amorphous MoO3 with 4.1 OH per nm² (a model of molybdenum's native oxide), carrying the product of Ru(PhEt)(Et-chd) → Ru(PhEt)* + Et-chd, reaction Ru(PhEt)* + H2 → Ru(H2)* + PhEt, surface cell area 1.46 nm²
functional: HSE06-D3(BJ)//r2SCAN+rVV10
remark: not checked against measurements; a structure isn't fully relaxed; its electronic state is in doubt; one patch of a glass that a learned potential made; the precursor's own reaction is doubtful
energy of the separated products relative to the separated reactants: 1.07 eV

clean W(110) surface, reaction C5H14NSi* + H2 → SiMe3(NMe2) + H* at a full inhibitor layer of (dimethylamino)trimethylsilane (bound by SiMe3(NMe2) → SiC5H14N* + ½ H2; 2.0 per nm²), surface cell area 1.48 nm²
functional: r2SCAN+rVV10
remark: this method missed its lab check on layers' densities and losses
reaction energy from the separated reactants to the adsorbed products: -0.57 eV
energy of the separated products relative to the separated reactants: 0.50 eV
desorption energy E_des of the gas-phase product: 1.07 eV

bare TiN(100), reaction [C6H13S]* + Mo(CO)6 → [C6H13S]Mo(CO)5* + CO at a full inhibitor layer of hexanethiol (bound by HexSH → C6H13S* + ½ H2; 5.6 per nm²), less one molecule per cell,, 1.78 nm² cell
functional: rev-vdW-DF2//r2SCAN+rVV10
remark: not checked against measurements; other bonds change too
reaction energy from the separated reactants to the adsorbed products: 2.47 eV
energy of the separated products relative to the separated reactants: 2.00 eV

amorphous HfO2 with 6.7 OH per nm², reaction Hf(NMe2)4 → HfC8H24N4(H)* (in which the surface's O-H bond parts, with what it took from the surface in brackets; Hf(NMe2)4 = tetrakis(dimethylamido)hafnium) at a full inhibitor layer of 1,2-ethanedithiol (bound by ethanedithiol + OH* → C2H5S2* + H2O; 3.3 per nm²), 1.19 nm² cell
functional: rev-vdW-DF2//r2SCAN+rVV10
remark: not checked against measurements; one patch of a glass that a learned potential made; other bonds change too
reaction energy from the separated reactants to the adsorbed products: -1.13 eV

bare Ru(0001), reaction Ru(tmm)(CO)3 → C7H5O3Ru* + H* (by C-H scission; Ru(tmm)(CO)3 = tricarbonyl(trimethylenemethane)ruthenium) at a full inhibitor layer of 1-octanethiol (bound by OctSH → C8H17S* + ½ H2; 5.7 per nm²), less one molecule per cell,, 1.57 nm² cell
functional: r2SCAN+rVV10
remark: not checked against measurements; the inhibitors move aside, over an unknown barrier; the reference layer relaxed to a lower form
reaction energy from the separated reactants to the adsorbed products: 0.27 eV

Si0.5Ge0.5(100)-(2×1), with one H on each dimer atom, reaction Si-H* + Si3H8 → Si-SiH(SiH3)2* + H2, 1.22 nm² cell
functional: ωB97M-V//r2SCAN+rVV10
remark: not checked against measurements; one random arrangement of the alloy
reaction energy from the separated reactants to the adsorbed products: -0.58 eV
energy of the separated products relative to the separated reactants: -0.48 eV
desorption energy E_des of the gas-phase product: 0.10 eV

Cu2O(100) with 5.6 bridging OH per nm² (a model of copper's native oxide), carrying the product of Mo(cht)(CO)3 → Mo(cht)(CO)2* + CO, reaction Mo(cht)(CO)2* + H2 → Mo(cht)(CO)(H2)* + CO, 1.43 nm² cell
functional: optB88-vdW//r2SCAN+rVV10
remark: not checked against measurements
reaction energy from the separated reactants to the adsorbed products: 1.11 eV
energy of the separated products relative to the separated reactants: 1.53 eV
desorption energy E_des of the gas-phase product: 0.42 eV

bare Cu(100), reaction Ru(EtCp)2 → C14H17Ru* + H* (by C-H scission; Ru(EtCp)2 = bis(ethylcyclopentadienyl)ruthenium), 1.01 nm² cell
functional: r2SCAN+rVV10
remark: not checked against measurements
reaction energy from the separated reactants to the adsorbed products: -1.18 eV